DFT results

Compound	Case	Method	Remark	Shortest Ag-Al contact [angstrom]	Shortest Ag-Ru contact [angstrom]	Bader charge of the Ag solute [e]	Additional expansion perpendicular to the boundary plane vs. the clean boundary [angstrom]
Ag substituting for Ru at the Σ3 (111)[1-10] symmetric tilt grain boundary in CsCl-type RuAl	6.49 solute atoms per nm²	DFT-r2SCAN	the solute's site lies off the boundary plane	2.66	2.92	-0.90	0.18